Computed values

the gas-phase dissociation SiMe(OMe) → Si(OMe) + CH3 was studied in ωB97M-V//ωB97X-D3(BJ) (remark: not checked against measurements), where its 0 K bond dissociation energy equals 3.23 eV.
a single Sc adatom on freestanding graphene with a trivacancy (V3) was studied in r2SCAN+rVV10 (remark: not checked against measurements; leaving the opening costs more), where its out-of-plane migration barrier through the layer from the landing site equals 0.08 eV.
the reaction IrH(PF3)2* → Ir(PF3)2* + H* on Al/Ir-terminated IrAl(110) was studied in harmonic transition-state theory on rev-vdW-DF2 (remark: this method missed its lab check on barriers), where its log10 kf(200 °C) in s⁻¹ equals 12.6, its log10 kf(300 °C) in s⁻¹ equals 12.7, its log10 kf(400 °C) in s⁻¹ equals 12.7 and its base-10 logarithm of the per-site reverse rate constant in s⁻¹ at 300 °C and unit coverages equals 9.3.
Within DFT-LDA, rock-salt AlN doped with 4.17 at.% Er (cation basis) (zero external stress, random alloy modelled by one Al46Er2N48 SQS) (remark: not checked against measurements) is found to have a unit-cell edge length a of 4.057 angstrom.
the elementary step CH3CH2C(O)CCHCHC* + * → CH3CH2CO* + CCHCHC* on Co(0001) was studied in r2SCAN+rVV10//rev-vdW-DF2 (remark: the same calculation in rev-vdW-DF2 missed its lab check; its magnetic state may differ from rev-vdW-DF2's), where its activation energy from the adsorbed reactant equals 0.83 eV.
Within harmonic transition-state theory on rev-vdW-DF2, the reaction Ru(dmbd)(CO)3* → Ru(CO)3* + dmbd* on Ru(0001) (dmbd: 2,3-dimethylbutadiene) (remark: this method missed its lab check on barriers; the path may rise further; only an estimate, as no saddle converged) is found to have a base-10 logarithm of the per-site reverse rate constant in s⁻¹ at 300 °C and unit coverages of -3.1 and a log10 of the reaction probability per gas-surface collision at 300 °C of 0.0.
Within HSE06-D3(BJ)//r2SCAN+rVV10, the reaction iPrOH → OiPr* + H* (by O-H scission; iPrOH = isopropanol) on amorphous HfO2 surface with an OH density of 6.7 nm⁻² (1.19 nm² periodic slab model) (remark: not checked against measurements; one patch of a glass that a learned potential made) is found to have a reaction energy from the separated reactants to the adsorbed products of -1.04 eV.
An H atom (neighbours In at 1.81 Å (which has 4 O), In at 2.08 Å (5 O), In at 2.21 Å (3 O); nearest O at 2.47 and 2.63 Å) at an O vacancy holding one H (charge -1; as H on metal; the missing O was bonded to 3 In; nearest metals In at 1.9 Å, In at 2.2 Å, In at 2.4 Å, In at 2.5 Å and Ga at 3.6 Å) in amorphous In-Ga-Zn oxide (In:Ga:Zn = 5:1:6) was studied in HSE06 on r2SCAN geometries (remark: such values missed their lab check, which had only other elements; a learned potential made the glass; it may ionize in a larger cell; metals trap two of the electrons, and in HSE06 such forms are almost never as stable as charge +1; includes a lasting rearrangement of the glass), where its electric quadrupole coupling constant C_Q of the ²H nucleus equals 0.054 MHz and its EFG asymmetry parameter η equals 0.49.